Simulation summary

Formula, System, Functional, Remark, Solution energy (taking up rutile SnO2 and giving off monoclinic ZrO2) [eV per Sn], Change in E_vac(dopant side) − E_vac(far side) due to doping [eV]
a free-standing (101) film of 6 cation layers cut from tetragonal (P42/nmc) ZrO2, "indexed on a 3.6 × 3.6 × 5.2 Å cell, bare, doped with 1 Sn for Zr per 45 Å² cell, dopants in the outermost cation layer", r2SCAN+rVV10, not checked against measurements, 0.352, -0.01